compound	space group	system	method	remark	volume per atom [A^3/atom]
tetragonal GaAlMg$_{2}$Y$_{2}$La$_{2}$	P4mm, #99	1 + 1 superlattice	DFT-r2SCAN	-	27
tetragonal Bi$_{2}$Zn$_{2}$Sr	I4/mmm, #139	-	DFT-PBEsol	-	26
tetragonal NiZr$_{4}$	I4/m, #87	-	BEEF-vdW	-	21
C14 Co$_{3}$Nb$_{2}$Si	-	-	MACE-MPA-0 (machine-learned potential)	-	13
Co2NiCuAl2In2	Pmm2	1 + 1 superlattice	DFT-HSE06	doubtful	14
orthorhombic AgCa$_{2}$N	Cmcm, #63	-	DFT-r2SCAN	-	20
Cu2TlInSe4	I-4	1 + 1 superlattice	DFT-r2SCAN	-	25
monoclinic BaSiGe	P2/c, #13	2 + 2 superlattice	DFT-PBEsol	-	26
orthorhombic PtW	Pmma, #51	-	SevenNet-0 (machine-learned potential)	-	16
LaNi2Pb	Pmma	-	PET-OMat-S (machine-learned potential)	-	21
orthorhombic Nb$_{4}$TiHf	Amm2, #38	1 + 1 superlattice	PET-OMat-S (machine-learned potential)	-	19
Y2Si3Ge3	C2/m	2 + 2 superlattice	DFT-PBEsol	-	19